First-principles data

HSE06 ΔSCF on r2SCAN+rVV10 geometries gives a C atom (bonded to 2 H and C, and to O of the surface) of intact adsorbed C2H4 on amorphous InGaZnO4 surface with OH at an areal density of 6.9 nm⁻² (at a coverage of 0.86/nm²) (remark: not checked against measurements; one small patch, and a learned potential made the glass; the surface is metastable, as it has a lower form; a bond of the surface opens) a ΔBE(C 1s) vs. C bonded to 2 H and C in C2H4(g) of 0.29 eV. r²SCAN gives an N vacancy near the Si3N4-on-Si(001) interface after F addition to the defect (depth in Si = 0.1 Å, relative to interface 1) (remark: one site in one model; shallow levels aren't counted) a thermodynamically stable charge state across the entire band gap of Si of 0.00 e. HSE gives polar orthorhombic (Pca21) HfO2 with La on 3.12% of the cation sites, Gd on 3.12% of the cation sites and compensating vacancies on 1.56% of the O sites (stress-free, one quasi-random Hf30LaGdO63 cell, single domain, axis 1 the long one and 3 along the polarization as counted from fluorite) (remark: not checked against measurements) an e33 piezoelectric coefficient of -1.38 C m⁻², an e31 piezoelectric coefficient of -1.74 C m⁻², an e32 piezoelectric coefficient of -1.53 C m⁻², an e15 piezoelectric coefficient of -0.30 C m⁻² and an e24 piezoelectric coefficient of 0.49 C m⁻². rev-vdW-DF2 gives CH3CHC(ads) on Mo3Si(110) with Si termination an adsorbate net charge from Bader charge analysis of -1.20 e, a work function change upon adsorption at one adsorbate per 1.35 nm² of -0.17 eV and an ω_max of the adsorbate (harmonic) of 3008 1/cm. r2SCAN + transition-state theory predicts that interstitial H in amorphous Ga-Zn oxide (Ga:Zn = 1:5) (150-atom sample no. 3) (remark: a learned potential made the glass; the activation energy is too high, to judge by measurements) has a defect diffusivity at 100 °C in charge state +1, as log10(D in cm²/s) of -13.4, a defect diffusivity at 200 °C in charge state +1, as log10(D in cm²/s) of -10.9, a defect diffusivity at 300 °C in charge state +1, as log10(D in cm²/s) of -9.4 and a defect diffusivity at 400 °C in charge state +1, as log10(D in cm²/s) of -8.4. ωB97M-V//ωB97X-D3(BJ) predicts that gaseous Ta(NMe2)5 (name: pentakis(dimethylamido)tantalum (PDMAT)) has a cation relaxation energy (E_relaxed − E_neutral geometry) of -0.85 eV. rev-vdW-DF2//r2SCAN+rVV10 predicts that the reaction Al* + 3 F* + TMEDA(g) → Al vacancy + AlF3(TMEDA)(g) (TMEDA = tetramethylethylenediamine) at a top Al atom (originally bonded to 3 O and 3 F) on surface-fluorinated α-Al2O3(0001), 15.3 F nm⁻² (in-plane supercell area: 1.37 nm2) (remark: not checked against measurements) has an overall reaction energy, normalized per atom removed of 2.01 eV. harmonic transition-state theory on RPBE//rev-vdW-DF2 predicts that the reaction N(CH3)2* → CH3NCH2* + H* on Ni-terminated δ-Ni2Si(100) (axes b < a < c) has a log₁₀ of the forward rate constant k_f (s⁻¹) at 200 °C of 8.0, a log₁₀ of the forward rate constant k_f (s⁻¹) at 300 °C of 9.0, a log₁₀ of the forward rate constant k_f (s⁻¹) at 400 °C of 9.7 and a base-10 logarithm of the per-site reverse rate constant in s⁻¹ at 300 °C and unit coverages of 7.2. PBEsol ΔSCF on r2SCAN+rVV10 geometries gives a Mo atom (in C8H25MoN4; bonded to 4 N, and to 2 O of the surface) of reacted Mo(NMe2)4 (turned into C8H25MoN4 (with H from the slab, on O)) on amorphous SiO2 surface with OH at an areal density of 4.1 nm⁻² (at a coverage of 0.69/nm²) (remark: not checked against measurements; one small patch, and a learned potential made the glass; the surface is metastable, as it has a lower form; other products may be lower; less sure for a transition metal in a compound) a core-level Mo 3d5/2 binding-energy shift (relative to Mo bonded to 4 N in gaseous Mo(NMe2)4) of 0.27 eV. HISS gives V_O with added N near the a-SiO2/a-InGaZnO4 interface (distance from interface 1 into the amorphous InGaZnO4: 2.2 Å) (remark: one site in one model; a metastable level in HSE06; includes a wider rearrangement of the stack; the same calculation in HSE06 missed its lab check) a defect level (+1/0) above E_V of a-InGaZnO4 of 1.87 eV. r2SCAN+rVV10 gives HfCl4 adsorbed on a full inhibitor layer of bis(dimethylamino)dimethylsilane (bound by SiMe2(NMe2)2 + H* → SiC4H12N* + C2H7N; 2.0 per nm²) on a-TiO2 slab with 4.1 surface OH per nm² (1.46 nm² periodic slab model) (remark: not checked against measurements; one patch of a glass that a learned potential made) an E_ads of the molecule (negative = bound) of -1.28 eV. r2SCAN+rVV10 gives monoclinic (P21/c) HfO2 with Gd on 3.12% of the cation sites and Ta on 3.12% of the cation sites (stress-free, one quasi-random Hf30GdTaO64 cell) a CN_eff(Gd) of 6.8, an average length of bonds to Gd of 2.273 Å, a CN_eff(Hf) of 6.7, an average length of bonds to Hf of 2.127 Å, a CN_eff(Ta) of 6.6 and an average length of bonds to Ta of 2.044 Å. a collision-limit estimate on r2SCAN-D4//PBE0-D3(BJ) with Lindemann falloff gives the gas-phase reaction Mo(N(CH3)2)4 → Mo(N(CH3)2)3 + N(CH3)2 (remark: not checked against measurements; the products need a change of spin) a lg(k_upper / s⁻¹) at 300 °C, 100 Pa of N2 of -3.3. HSE gives the nitrogen–carbon complex (N(Si)–C(i)) in silicon (energetically preferred configuration in each charge state) a CTL (0/-1) referenced to the valence band edge, cell volume changed hydrostatically by -1.5% of 0.943 eV, a CTL (0/-1) referenced to the valence band edge, cell volume changed hydrostatically by +1.5% of 0.988 eV, a thermodynamic transition level 0/-1 above the valence band edge for -2% biaxial strain on (001), in the most stable defect orientation of 0.831 eV, a Fermi level above E_V at which the stable charge state changes between 0 and -1, for the lowest-energy defect orientation at -1% strain under uniaxial stress along [110] of 0.892 eV and a Fermi level above E_V at which the stable charge state changes between 0 and -1, for the lowest-energy defect orientation at +1% strain under uniaxial stress along [110] of 0.930 eV. HSE predicts that D022 TaPd3 (space group I4/mmm, tetragonal) (remark: not checked against measurements) has a ρλ along the a axis at constant λ of 13.6 ×10⁻¹⁶ Ω m², a product of bulk resistivity and electron mean free path for current along c, with constant mean free path of 19.1 ×10⁻¹⁶ Ω m² and a ρλ averaged over directions at constant λ of 15.1 ×10⁻¹⁶ Ω m². HSE gives a palladium substitutional (Pd(C)) in cubic diamond (carbon) (Δμ_i = 0 for all elements, relative to the elemental phases) (remark: a hybrid suits this metal reservoir poorly; not checked against measurements) a formation energy ΔE_f with the Fermi level at the center of the bandgap of 12.04 eV, a lowest-formation-energy charge state at midgap of 0.00 e, a formation energy E_f of the defect with charge +2 for a Fermi level at the top of the valence band of 8.77 eV, a formation energy E_f of the defect with charge +1 for a Fermi level at the top of the valence band of 9.77 eV, a formation energy E_f of the defect with charge 0 for a Fermi level at the top of the valence band of 12.04 eV and a formation energy E_f of the defect with charge -1 for a Fermi level at the top of the valence band of 15.42 eV. rev-vdW-DF2 gives substitutional Nb on one Si site 4.4 Å below the Si-terminated C54-TiSi2(111) surface (lattice parameters a < b < c) (remark: this method missed its lab check on pure metals; the clean surface is partly reconstructed) a substitution energy of Nb for Si relative to bulk Nb and bulk Si of 1.46 eV. r2SCAN+rVV10 predicts that the ligand transfer F* + AlCl(CH3)2 → CH3* + AlFCl(CH3), which hands CH3 to a top Hf atom (originally bonded to 5 F and 3 O) on fluorinated monoclinic HfO2(-111), with 18.3 F per nm² (1.31 nm² cell) (remark: other bonds change too; the starting site has a lower form; the surface is metastable, as it has a lower form) has a d(C–Hf) of the new bond in the product of 2.19 Å. scalar-relativistic r2SCAN gives the Si–Ni pair (neutral atoms, isolated) (lowest electronic state identified) an energy of the highest occupied orbital at an internuclear distance of 0.5 Å of -5.36 eV, an energy of the highest occupied orbital at an internuclear distance of 0.6 Å of -5.56 eV, an energy of the highest occupied orbital at an internuclear distance of 0.7 Å of -4.49 eV, an energy of the highest occupied orbital at an internuclear distance of 0.8 Å of -5.33 eV, an energy of the highest occupied orbital at an internuclear distance of 0.9 Å of -4.88 eV and an energy of the highest occupied orbital at an internuclear distance of 1 Å of -4.53 eV. HSE predicts that OH substituting for S in freestanding single-layer GaS (remark: a lower bound, as the guest's own compounds aren't counted; not checked against measurements) has a neutral formation energy, Ga-rich, with O from O2 gas and H from H2 gas of -1.62 eV and a neutral formation energy, S-rich, with O from O2 gas and H from H2 gas of -0.07 eV. r²SCAN gives a Zn atom (bonded to 4 O; 2.37 Å from the defect) at interstitial H (charge +1; as a hydroxyl; nearest metals Zn at 2.4 Å, Zn at 2.4 Å, Zn at 2.5 Å, Zn at 2.7 Å and Zn at 2.8 Å) in amorphous 1:1:4 indium-gallium-zinc oxide (remark: such values missed their lab check; a learned potential made the glass) a ⁶⁷Zn NQCC (C_Q) of -27.4 MHz and a η_Q of 0.09. transition-state theory on optB88-vdW//r2SCAN+rVV10 predicts that the reaction [C4H7O]* + Hf(MeCp)2Me(OMe) → Me* + [C4H7O]Hf(MeCp)2(OMe)* (Hf(MeCp)2Me(OMe) = methoxo(methyl)bis(methylcyclopentadienyl)hafnium) at a full inhibitor layer of butanal (bound by butanal → C4H7O* + ½ H2; 4.0 per nm²), less one molecule per cell, on bare W(110) surface (at a gas pressure of 10 Pa, in a 1.48 nm² simulation cell) (remark: not checked against measurements; from a constrained structure, not a true saddle; with estimated vibrations) has a log10 of the rate constant from the adsorbed state in s⁻¹ at 250 °C of -1.1. r²SCAN predicts that Pd on Si's site in GeSi3 (space group P-4m2) (an ordered alloy, on the 1c site with 4 Si neighbours at a mean 2.36 Å) (remark: the spin is unsure) has a number of unpaired electrons (q = +2) of 0.0, a number of unpaired electrons (q = +1) of 1, a number of unpaired electrons (q = 0) of 0.0, a number of unpaired electrons (q = -1) of 1, a Pd site-projected magnetic moment inside the PAW augmentation sphere, defect charge +1 of 0.17 Bohr magnetons and a Pd site-projected magnetic moment inside the PAW augmentation sphere, defect charge -1 of 0.18 Bohr magnetons. r2SCAN+rVV10 predicts that B1-phase GaN with Mg occupying 4.17% and Zr occupying 4.17% of cation sites (fully relaxed, single Ga44Mg2Zr2N48 SQS) (remark: this method missed its lab check) has an energy above the wurtzite phase of 758.1 meV per formula unit.